First-principles data

formula & space group & system & theory & remark & result \\
\hline
NiNb(101) & P4/mmm, no. 123 & 13.2 Å thick layer & PBEsol & - & density of states within about 0.2 eV of the Fermi level 1.070 states/eV per atom \\
ordered Ba0.75Ca0.25 & P-6m2, no. 187 & - & HSEsol & - & density of states within about 0.2 eV of the Fermi level 1.188 states/eV per atom; mean Fermi velocity 2.425 10⁵ m/s \\
Ti4Ru & R-3m & - & PBEsol & - & density of states within about 0.2 eV of the Fermi level 1.038 states/eV per atom \\
C54 TiSi2 & Fddd & - & LDA & - & density of states within about 0.2 eV of the Fermi level 0.375 states/eV per atom \\
TaCo4Al3 & I4/mmm & (100) surface, 4.1 Å film & PBEsol & - & density of states within about 0.2 eV of the Fermi level 0.954 states/eV per atom; largest spin moment on one atom 0.000 μB \\
TiAg4 & I4/m & (100) surface, 12.8 Å film & r²SCAN+SOC & doubtful: the average over energy may be far from the value at the Fermi level itself, and can even change the other way & density of states within about 0.2 eV of the Fermi level 0.644 states/eV per atom \\
Al3RhMg3Si2(10-10) & P-62m, no. 189 & 5.8 Å thick layer & HSE06 & - & density of states within about 0.2 eV of the Fermi level 0.421 states/eV per atom \\
PtSeTe(010) & C2/m, no. 12 & 4.0 Å thick layer & r²SCAN & - & density of states within about 0.2 eV of the Fermi level 0.411 states/eV per atom \\
Ag3SeF2(010) & Immm, no. 71 & 10.3 Å thick layer & HSE03+SOC & - & density of states within about 0.2 eV of the Fermi level 0.204 states/eV per atom \\
NiPd5(10-10) & R32, no. 155 & 4.0 Å thick layer & PBEsol & - & density of states within about 0.2 eV of the Fermi level 1.683 states/eV per atom; spin polarisation near the Fermi level -51.55 %; largest spin moment on one atom 1.093 μB \\
Zr2Y3CaN6(100) & C2/m, no. 12 & 21.3 Å thick layer & r²SCAN+rVV10+SOC & - & density of states within about 0.2 eV of the Fermi level 0.137 states/eV per atom \\
Mo3WNb(100) & I4mm, no. 107 & 7.9 Å thick layer & PBEsol & - & density of states within about 0.2 eV of the Fermi level 1.051 states/eV per atom \\
Ta3Pt4 & - & (110) film, about 7 Å thick, with Ti for the outermost Ta & HSE06 & - & density of states within about 0.2 eV of the Fermi level 0.331 states/eV per atom \\
WTa2(0001) & P-3m1, no. 164 & 8.5 Å thick layer & PBEsol & - & density of states within about 0.2 eV of the Fermi level 0.968 states/eV per atom \\
Nb3Au & P4/mmm & (110) surface, 7.1 Å film & PBEsol & - & density of states within about 0.2 eV of the Fermi level 1.014 states/eV per atom \\
VLiF4(100) & Cmmm, no. 65 & 9.6 Å thick layer & r²SCAN & - & density of states within about 0.2 eV of the Fermi level 0.302 states/eV per atom; spin polarisation near the Fermi level 100 %; largest spin moment on one atom 2.044 μB \\
Ni2SnAs & Pmmn & (001) surface, 13.0 Å film & PBEsol & - & density of states within about 0.2 eV of the Fermi level 0.598 states/eV per atom \\
Ni2FeNb(100) & I4/mmm, no. 139 & 9.0 Å thick layer & PBEsol & - & density of states within about 0.2 eV of the Fermi level 0.989 states/eV per atom; spin polarisation near the Fermi level -27.62 %; largest spin moment on one atom 2.781 μB \\
Zr2ZnIn & Pmmm & - & vdW-DF2 & - & density of states within about 0.2 eV of the Fermi level 0.756 states/eV per atom; mean Fermi velocity 3.438 10⁵ m/s \\
In2Sc3Te6(110) & C2/m, no. 12 & 5.9 Å thick layer & HSE06 & - & density of states within about 0.2 eV of the Fermi level 0.390 states/eV per atom \\
Ga3Co4V & - & (100) film, film thickness ~8 Å, {110}-oriented with respect to the parent cubic axes & r²SCAN & doubtful & density of states within about 0.2 eV of the Fermi level 0.598 states/eV per atom; spin polarisation near the Fermi level 2.38 %; largest spin moment on one atom 1.058 μB \\
AuRh2La2(100) & P4/mbm, no. 127 & 7.4 Å thick layer & r²SCAN+D3(BJ) & - & density of states within about 0.2 eV of the Fermi level 0.604 states/eV per atom \\
Mn2PuSi2(100) & I4/mmm, no. 139 & 3.8 Å thick layer & PBEsol & doubtful & density of states within about 0.2 eV of the Fermi level 1.082 states/eV per atom; spin polarisation near the Fermi level 56.10 % \\
Mo3Ta & C2/m, no. 12 & - & r²SCAN & - & density of states within about 0.2 eV of the Fermi level 0.431 states/eV per atom \\